Simulation summary

formula  symmetry  theory  result
PtH2Br4  P-1  r2SCAN+rVV10  Pt 5d orbital occupancy per atom 8.8; occupied Pt 5d band center relative to the valence band maximum -1.73 eV; H 1s orbital occupancy per atom 0.6; occupied H 1s band center relative to the valence band maximum -6.03 eV; Br 4p orbital occupancy per atom 5.2; occupied Br 4p band center relative to the valence band maximum -2.81 eV
AgScSnS3  Pnma  r²SCAN  S 3p orbital occupancy per atom 4.8; occupied S 3p band center relative to the valence band maximum -2.95 eV
Pd2MgLa3  No. 123  r²SCAN  La 5d orbital occupancy per atom 2.3; normalized first moment of the occupied La 5d projected density of states about E_F -1.88 eV; La 4f orbital occupancy per atom 0.2; normalized first moment of the occupied La 4f projected density of states about E_F -1.75 eV; Pd 4d orbital occupancy per atom 9.2; normalized first moment of the occupied Pd 4d projected density of states about E_F -3.28 eV
Sn2ZnPdBa  No. 129  r²SCAN  Ba 5p orbital occupancy per atom 6.0; normalized first moment of the occupied Ba 5p projected density of states about E_F -13.52 eV; Pd 4d orbital occupancy per atom 9.4; normalized first moment of the occupied Pd 4d projected density of states about E_F -3.22 eV; Zn 3d orbital occupancy per atom 10; normalized first moment of the occupied Zn 3d projected density of states about E_F -7.38 eV
LuRbPo2  No. 166  r2SCAN+rVV10  Po 6p orbital occupancy per atom 4.8; occupied Po 6p band center relative to the valence band maximum -1.94 eV
Pt4HfYSi2  No. 38  r²SCAN  Si 3p orbital occupancy per atom 2.9; normalized first moment of the occupied Si 3p projected density of states about E_F -4.75 eV
RuMg4Y  No. 65  r²SCAN  Y 4d orbital occupancy per atom 2.3; normalized first moment of the occupied Y 4d projected density of states about E_F -2.01 eV; Ru 4d orbital occupancy per atom 7.9; normalized first moment of the occupied Ru 4d projected density of states about E_F -1.74 eV
Rh9RuTi2  No. 123  r²SCAN  Ti 3d orbital occupancy per atom 2.7; normalized first moment of the occupied Ti 3d projected density of states about E_F -2.53 eV; Ru 4d orbital occupancy per atom 7.2; normalized first moment of the occupied Ru 4d projected density of states about E_F -3.13 eV; Rh 4d orbital occupancy per atom 8.2; normalized first moment of the occupied Rh 4d projected density of states about E_F -3.05 eV
N2H10In2B2P4O18  No. 2  r²SCAN  N 2p orbital occupancy per atom 4.2; occupied N 2p band center relative to the valence band maximum -6.64 eV; H 1s orbital occupancy per atom 0.4; occupied H 1s band center relative to the valence band maximum -6.74 eV; In 5s orbital occupancy per atom 0.5; occupied In 5s band center relative to the valence band maximum -6.20 eV
Pd2TaSe3  No. 11  r2SCAN+rVV10  Pd 4d orbital occupancy per atom 9.1; normalized first moment of the occupied Pd 4d projected density of states about E_F -3.04 eV; Ta 5d orbital occupancy per atom 3.8; normalized first moment of the occupied Ta 5d projected density of states about E_F -3.32 eV; Se 4p orbital occupancy per atom 4.3; normalized first moment of the occupied Se 4p projected density of states about E_F -3.58 eV
BaGe2F6  No. 15  r²SCAN  F 2p orbital occupancy per atom 5.6; occupied F 2p band center relative to the valence band maximum -3.99 eV
C5H9N2O8Tm  C2221  r2SCAN+rVV10  N 2p orbital occupancy per atom 4.1; occupied N 2p band center relative to the valence band maximum -5.19 eV; H 1s orbital occupancy per atom 0.7; occupied H 1s band center relative to the valence band maximum -5.93 eV; Tm 5d orbital occupancy per atom 1.2; occupied Tm 5d band center relative to the valence band maximum -4.03 eV